Calculated properties

1. amorphous mixed oxide of indium, gallium and zinc in the atomic proportions 1:3:6, In atom (neighbours O at 2.09, 2.09, 2.16, 2.24, 2.24 and 2.29 Å; nearest metal Ga at 3.02 Å; 4.97 Å from the defect) at an O vacancy with one H 2.3 Å away (charge 0; as H on metal; the missing O was bonded to 1 Ga and 2 Zn; the metals nearest to the vacant site are Ga at 1.7 Å, Zn at 1.8 Å, Zn at 2.2 Å, Zn at 2.6 Å and Ga at 3.2 Å): r2SCAN (remark: a learned potential made the glass; this form is never the stable one in HSE06) site-projected s spin magnetisation (PAW sphere) 0.003 electrons, p-orbital spin population in the atom's PAW sphere 0.002 electrons, d-projected spin population within the atomic PAW sphere 0.001 electrons
2. solid Cr(CH2tBu)4 (CH2tBu has SMILES CC(C)(C)[CH2-]), molecular crystal, space group Pbca, 8 formula units per primitive cell, an ordered model of a disordered crystal: r2SCAN+rVV10//rev-vdW-DF2 (remark: the same calculation in rev-vdW-DF2 missed its lab check on differences between like compounds) sublimation energy at 0 K without ZPE 111.4 kJ mol⁻¹, latent heat of sublimation at 298 K, estimated by subtracting 2RT from the static energy 106.4 kJ mol⁻¹
3. amorphous mixed oxide of indium, gallium and zinc in the atomic proportions 1:1:4, O atom (bonded to 1 Ga and 2 Zn; 3.24 Å from the defect) at interstitial H (charge +1; as a hydroxyl; nearest metals Zn at 2.4 Å, In at 2.5 Å, Zn at 2.5 Å, In at 2.6 Å and Zn at 2.7 Å): LAK on r2SCAN geometries (remark: such values missed their lab check; a learned potential made the glass; includes a lasting rearrangement of the glass) nuclear quadrupole coupling constant C_Q of ¹⁷O 4.48 MHz
4. a single Bi adatom on Ta(100): r2SCAN+rVV10 (remark: this method missed its lab check on metal adatoms) energy of adsorption from the free atom (negative for stable adsorption) -5.061 eV
5. a-InZnO (In:Zn = 1:5), Zn atom (bonded to 4 O; 2.93 Å from the defect) at interstitial H (charge +1; as a hydroxyl; nearest metals Zn at 2.2 Å, Zn at 2.4 Å, Zn at 2.6 Å, Zn at 2.7 Å and In at 2.8 Å): HSE06 on r2SCAN geometries (remark: such values missed their lab check; a learned potential made the glass) C_Q(⁶⁷Zn) 20.8 MHz
6. antiferrodistortive STO, Ti-site Pd, total magnetization (μB): 1 for q = -1, 2 for q = -2: HISS (remark: the carrier changes its orbital on the way; depends on the cell's size; may include a distortion of the host itself; from an extrapolated curve; such barriers missed their lab check, and real ones can be far lower) hole capture barrier E_b (classical, CCD, initial charge state q = -2) 0.30 eV
7. gas-phase dissociative ionization e⁻ + LaEt2(OH) → LaEt2⁺ + OH + 2 e⁻: CCSD(T)//ωB97X-D3(BJ) (remark: not checked against measurements) thermodynamic threshold energy at 0 K 10.04 eV
8. gas-phase ligand exchange NbH3Cp2 + SiH2Cl2 → NbH2Cp2Cl + SiH3Cl: PBE0-D3(BJ)//ωB97X-D3(BJ) (remark: not checked against measurements) enthalpy change of the reaction at 298 K 16.0 kJ mol⁻¹
9. threefold-coordinated Ga atom with one dangling bond and three N neighbours, near the interface between SiO2 and the polar faces of GaN, 0.7 Å into the GaN from interface 1, the Ga face, (0001), of GaN against SiO2, total charge 0, reaction: among the atoms of Ga-Cl + H2O, a step that breaks Ga-O, Ga-O and Ga-Cl and forms Ga-Cl, Ga-O and Ga-O: HISS + transition-state theory with a kT/h prefactor (remark: one path at one site in one model; a more direct path may be much lower; not checked against measurements) log₁₀ k₊ (k₊ in s⁻¹) at 125 °C -4.4, log₁₀ k₊ (k₊ in s⁻¹) at 400 °C 2.9, log₁₀ of the backward reaction rate constant, s⁻¹, at 125 °C -9.7, log₁₀ of the backward reaction rate constant, s⁻¹, at 400 °C -0.3
10. cubic dysprosia, interstitial Cr atom: HSE06 (remark: a lower state may be missing; this method missed its lab check on levels) emission linewidth at 300 K for hole capture by the +2 charge state 0.80 eV
11. SnF4(001), reaction Sn* + 4 F* + SiBr4(g) → Sn vacancy + SnF3Br(g) + SiFBr3(g) at a top Sn atom (originally bonded to 6 F), 1.65 nm² slab cell: ωB97M-V//r2SCAN+rVV10 (remark: r2SCAN+rVV10 missed its lab check on which materials etch) overall reaction energy per removed atom 3.13 eV
12. HF-modified a-InGaZnO4 (6.0 HF per nm² added to the bare surface), recoil ejection of F from the surface, outward normal kick, F site with 1 F-Zn and 1 F-In bonds to the surface, 0.38 Å down from the uppermost atom, 1.16 nm² surface cell at 0 K: r2SCAN molecular dynamics (remark: not checked against measurements; a learned potential made the glass) outward E_kin of F after escape (estimate for 6.466 eV recoil) 0.43 eV, outward E_kin of F after escape (estimate for 8.329 eV recoil) 2.24 eV
13. bare C54-TiSi2(001), surface Ti atom (bonded to H and 8 Si, and to B of the adsorbate; level with the adsorbate-free surface's top heavy atom) beside intact adsorbed BH3, coverage 0.64 per nm²: PBEsol ΔSCF on r2SCAN+rVV10 geometries (remark: its lab check passed, but had no case like this; the thin slab distorts; the surface is metastable, as it has a lower form; a bond of the surface opens) Ti 2p3/2 chemical shift referenced to the substrate's own Ti 2p3/2 line 0.58 eV
14. clean (110) facet of In0.5Ga0.5As, etch step COF2(g) → COF (on 1 As) + F (on 1 In) (COF2 breaking its C-F bond), A_cell = 1.46 nm²: HSE06-D3(BJ)//r2SCAN+rVV10 (remark: not checked against measurements; the alloy is an ordered stand-in; the path starts from an adduct; the saddle covers only a later part of the step; the saddle covers only part of the step) backward activation energy E_a,b 0.46 eV
15. F-43m InSb host with silicon incorporated at 3.12% of the antimony lattice positions (4.5×10²⁰ cm⁻³), periodic dopant array, charge state q = 0, cell fixed to the undoped r2SCAN+rVV10 lattice, no SOC: HSE06 on r2SCAN geometries (remark: this method missed its lab check) theoretical ΔE_g on doping (host-like band edges) -0.017 eV
16. gas-phase dissociative ionization e⁻ + InCl2(hmds) → InCl(hmds) + Cl⁺ + 2 e⁻, hmds: bis(trimethylsilyl)amido: r2SCAN-D4//ωB97X-D3(BJ) (remark: not checked against measurements) thermodynamic threshold energy at 0 K 16.84 eV